Compound  Space group  Theory  Remark  ΔE_f [eV atom⁻¹]
Au8Zn3  C2/m  r2SCAN meta-GGA  -  -0.14
Sc3GaO  Pm-3m  DFT (PBEsol)  -  -1.62
Pt9AuSn2  P4/mmm  r2SCAN meta-GGA  -  -0.23
BaAu4Bi4 intermetallic  I4/m  DFT-LDA  -  -0.16
Ag4Ir5 intermetallic  I4/mmm  MACE-MPA-0 (machine-learned potential)  -  0.10
C8H18N2S4  C2/m  r²SCAN+rVV10  doubtful: it includes the strain energy of another functional's geometry  -0.15
CdAuSn intermetallic  F-43m  r2SCAN meta-GGA  -  -0.19
Ga3InPSb3  P3m1  DFT-LDA  doubtful: it includes the strain energy of another functional's geometry  -0.08
AgBiS (silver bismuth sulfide)  P1  optB88-vdW  -  -0.13
Hf3Fe4Ga  R-3m  r2SCAN meta-GGA  doubtful  -0.08
Co2Ni2Cu3 intermetallic  Imm2  MACE-MPA-0 (machine-learned potential)  -  0.11
VRu2HfN4  P3m1  PET-OMat-S (machine-learned potential)  -  -0.29
Ti3Ge (titanium germanide)  Pm-3n  MACE-MPA-0 (machine-learned potential)  -  -0.46
Sn3Ge2Si7  Cm  DFT (PBEsol)  -  0.10
Cd2TlAlCl4 (cadmium thallium aluminum chloride)  Cm  DFT (PBEsol)  -  -0.89
Mg2Pb3SSe4  R3m  HSE06 hybrid DFT  -  -0.78